bare β-Mo2N(001), recoil ejection of Mo from the surface, 7.835 eV Mo recoil perpendicular to and away from the surface, site 0.43 Å below the outermost atom, 2 Mo–N surface bonds, cell area 1.44 nm², 0 K, one run; r2SCAN molecular dynamics; magnetic moment within the Mo's atomic spheres (at 14.6 fs) 1.80 μB; magnetic moment within the Mo's atomic spheres (at 27.37 fs) 2.82 μB; magnetic moment within the Mo's atomic spheres (at 44.12 fs) 3.51 μB; magnetic moment within the Mo's atomic spheres (at 63.76 fs) 4.00 μB; magnetic moment within the Mo's atomic spheres (at 89.03 fs) 4.31 μB; magnetic moment within the Mo's atomic spheres (at 122.71 fs) 4.45 μB